Calculated properties

At the harmonic transition-state theory on r2SCAN+rVV10//rev-vdW-DF2 level, the dissociation of adsorbed CH₃CH₂I to adsorbed CH₃CHI and H on Rh(111) with 1.9 preadsorbed acetylacetonate ligands per nm² (1.57 nm² cell, acac: acetylacetonate) (remark: the same calculation in rev-vdW-DF2 missed its lab check on clean surfaces' barriers; any barrier to entering the layer is left out; the slab's lower magnetic state isn't used) shows a common logarithm of the reaction probability per surface collision from the gas phase at 300 °C, layer blocking not included of 0.0.
At the PBEsol on HSE06 geometries level, a Pd atom occupying a Si lattice site (PdSi) in β-Si₃N₄ (P6₃/m) (charge +1, spin 1/2, about Cs symmetry, nucleus: N with 2 Si at 1.72 to 1.74 Å and 1 Pd at 1.96 Å, 1.96 Å from the atom with the most spin, mean of 2 alike) shows an isotropic hyperfine parameter A_iso of ¹⁴N of 4.83 MHz, a ¹⁴N anisotropic hyperfine constant b (A∥ = a + 2b) of 6.80 MHz, an e²Qq/h (¹⁴N) of 3.12 MHz and a N↑ − N↓ in the atom's Voronoi cell of 0.121 electrons.
At the HSE06 hybrid DFT level, a La atom occupying a Ti lattice site (LaTi) in tetragonal BaTiO₃ (P4mm) (with the pure elements as reservoirs) (remark: the perfect host is probably unstable at 0 K; a hybrid suits this metal reservoir poorly; not checked against measurements) shows a formation energy (charge +1, Fermi level at VBM) of 2.96 eV.
According to LAK on r2SCAN geometries, a Ga atom (bonded to 4 O; 3.65 Å from the defect) at interstitial H (charge +1; as a hydroxyl; nearest metals Zn at 2.3 Å, Zn at 2.4 Å, Ga at 2.5 Å, Zn at 2.5 Å and Zn at 2.5 Å) in amorphous Ga-Zn oxide (Ga:Zn = 1:2) (remark: such values missed their lab check; a learned potential made the glass) has a gallium-71 quadrupolar coupling C_Q of -20.3 MHz.
At the HSE06 on r2SCAN geometries level, an H atom (neighbours Zn at 1.67 Å (which has 3 O), In at 1.84 Å (5 O); nearest O at 2.46 and 2.65 Å) at an O vacancy with one H 2.7 Å away (charge -1; as H on metal; the missing O was bonded to 1 In and 3 Zn; the metals nearest to the vacant site are Zn at 1.6 Å, Zn at 1.8 Å, In at 2.0 Å, Zn at 2.2 Å and Zn at 3.1 Å) in amorphous indium gallium zinc oxide with an atomic ratio of In:Ga:Zn = 5:1:6 (remark: such values missed their lab check, which had only other elements; a learned potential made the glass; it may ionize in a larger cell; metals trap two of the electrons, and in HSE06 such forms are almost never as stable as charge +1) shows a ²H quadrupole coupling constant C_Q of 0.079 MHz and a quadrupole asymmetry parameter η of 0.23.
At the LAK on r2SCAN geometries level, an O atom (bonded to 2 Ga and 1 Zn at 1.84 to 1.97 Å) (the higher in coupling of 2 such) in amorphous Ga-Zn-O with Ga:Zn = 1:1 (defect-free, quenched sample 5) (remark: such values missed their lab check; a learned potential made the glass) shows a ¹⁷O QCC (C_Q) of 4.54 MHz.
According to HSE06 at r2SCAN's lattice, B on Si's site next to C on Si's site in 4H-SiC (P63mc) (4H polytype, charge 0, C1 symmetry, local vibrational mode: the highest of 5 found about its light atoms, mostly of atoms other than the defect's C and B, in a phonon gap) (remark: its lab check passed, but had no case like this; further local modes may be missing) has a harmonic vibrational frequency of 730 1/cm.
According to r2SCAN meta-GGA, an interstitial Ni atom in organosilicate glass (SiCOH) with one methyl per three Si atoms (charge -1, Fermi level at mid-gap, mean over cells' lowest sites) (remark: not checked against measurements; the glass is a bond-switching model) has an incorporation energy with respect to bulk Ni of 4.90 eV and a solution energy relative to a free Ni atom of 0.31 eV.
According to ωB97M-V/C-PCM//B3LYP-D4, the aqueous cleavage of the Si-N bond of Si(NH2)3-N(SiH3)2 (a cluster model of silicon nitride) by HF2⁻ with NH4⁺ (3 further explicit waters, etchant at 1 mol/L, its parts already together, associative path) (remark: this method missed its lab check; the change with temperature is unreliable; probably overstates the barrier, as another protonated group would leave first; a lower path may exist; ωB97M-V's Si-N barriers are far below those from measured etch rates) has a log10 of the pseudo-first-order Eyring rate constant per bond in s⁻¹ at 80 °C and 1 mol/L preassociated etchant of -0.9.
According to TASK on r2SCAN geometries, cubic SrTiO₃ (Pm-3m) containing 2.1×10²¹ cm⁻³ substitutional Sb on Ti sites (12.5% site fraction) (periodic array of neutral dopants, at the undoped r2SCAN lattice, no spin-orbit coupling) (remark: not checked against measurements; forms that distort the whole host were lower) has an impurity potential seen by electrons 0.09 eV from E_C at a crystal momentum transfer of 0.80 Å⁻¹ (rms matrix element × V_cell) of 71 eV Å³.
According to RPBE//rev-vdW-DF2, the decomposition of adsorbed SiI₂N(C(CH₃)(NCH(CH₃)₂))(CH(CH₃)₂) to adsorbed SiIN(C(CH₃)(NCH(CH₃)₂))(CH(CH₃)₂) and an adsorbed iodine atom on the Co/Si-terminated (110) surface of CoSi₂ (remark: the saddle has no imaginary mode on a rigid slab) has an activation energy (E_a) relative to the adsorbed reactant state of 0.44 eV.
At the r2SCAN ΔSCF on r2SCAN+rVV10 geometries level, an I atom (bonded to Ti, and to Ru of the surface; one of 2 alike) of intact adsorbed TiI4 on uncovered (0001) face of ruthenium (coverage 0.99 per nm²) (remark: its lab check passed, but had no case like this; partly dissociated, with a bond stretched by over 18%; at best metastable, as a reacted form is lower) shows an I 3d5/2 BE (vs. E_F, one-point calibration to experiment) of 619.62 eV.